We ran r2SCAN+SOC on YZnCl₅ (C2/c) and found that its r2SCAN gap with the coupling is 4.72 eV. When TlPCl₃ (P-1) is calculated with r2SCAN+rVV10, the electron mass (along a) is 0.083 m_e and the electron mass (at 2° from b) is 39 m_e. We ran r2SCAN meta-GGA on Ti₂IrPt (P4/mmm) and found that its interband ε2 (3 eV) is 18 and its interband ε2 (5 eV) is 12. We ran r2SCAN meta-GGA on layered perovskite LiLaTiO₄ and found that its mean Bader charge (Li) is 0.90 e, its mean Bader charge (La) is 2.12 e, its mean Bader charge (Ti) is 2.30 e and its mean Bader charge (O) is -1.33 e. When La₄Sb₂PN₂ (C2/m) is calculated with r2SCAN+rVV10, the permittivity at 633 nm (ε1) is 7.6 and the permittivity at 633 nm (ε2) is 3.8. We ran r2SCAN meta-GGA on La₂Ga₃Ge (P-6m2) and found that its permittivity at 633 nm (ε1) is 2.0 and its permittivity at 633 nm (ε2) is 18. When SrMgCo2F8 (P2/m) is calculated with r2SCAN+U, the net magnetic moment is 0.00 μB/atom. We ran r2SCAN shifted to the HSE06 gap on MgAl₂(AsO₄)₂(OH)₂·8H₂O (P-1) and found that its refractive index at long wavelengths is 1.56, its electronic permittivity is 2.44, its refractive index at 589 nm is 1.57, its birefringence at long wavelengths is 0.019, its birefringence at 589 nm is 0.020 and its Abbe number is 72.